DFT results

compound; symmetry; method; result; experiment
Fe-Co compound Fe7Co; P2/m, no. 10; r2SCAN; heat of formation -0.05 eV/atom; -
orthorhombic Sb2Se3; -; r²SCAN+rVV10; "electron effective mass along b 0.10 m_0; electron effective mass along the c axis 0.29 m_0; electron mass parallel to the a-axis 0.34 m_0"; electron mass = 2.2 m_e
Na2Mn2SnS6 (sodium manganese tin sulfide); C2/m, no. 12; r2SCAN; "hole eff. mass (6° from a) 1.8 m_0; hole effective mass at 6° from the normal to the ab plane 8.4 m_0; hole effective mass along b 10 m_0"; -
Ti-Nb-Ga compound Ti2NbGa2; P4/mbm, no. 127; r2SCAN; "principal component of the electric field gradient at the titanium site -1.70 ×10²¹ V/m²; EFG asymmetry parameter η at the Ti site 0.30; magnitude of the Ti quadrupole coupling constant 10.1 MHz; frequency of the uppermost Ti NQR line 2.15 MHz; principal component of the electric field gradient at the niobium site 4.60 ×10²¹ V/m²; EFG asymmetry parameter η at the Nb site 0.00"; -
La-Mg-Ir compound La2MgIr2; Immm, no. 71; r2SCAN; atomic volume 23.0 Å^3/atom; -
C16H14N4O3S; P-1; r²SCAN+rVV10; heat of formation -0.06 eV/atom; -
Mg2SnNb2O8 (magnesium tin niobium oxide); C2/c, no. 15; r²SCAN shifted to the HSE06 gap; "direct absorption edge (α = 1 μm⁻¹) 3.45 eV; calculated onset energy in excess of the band gap Eg 0.04 eV; direct absorption edge (α = 10 μm⁻¹) 3.68 eV; coefficient of direct absorption for 589 nm light 0.00 per μm; maximum theoretical PV efficiency for a 0.5-micrometer-thick absorber (direct absorption only) 1.4 %"; -
Sr3SnN; C2/m; r²SCAN+rVV10; atomic volume 29.8 Å^3/atom; -